optB88-vdW//rev-vdW-DF2 gives the reaction Mo(N(CH3)2)4(g) + 4 O2(g) → Mo(s) + 8 CO(g) + 12 H2(g) + 2 N2(g) (remark: this method missed its lab check, putting depositions too far uphill) an electronic reaction energy of -3.76 eV, a reaction free energy with each gas at 1 bar (200 °C) of -17.53 eV, a reaction free energy with each gas at 1 bar (300 °C) of -19.82 eV and a reaction free energy with each gas at 1 bar (400 °C) of -22.13 eV.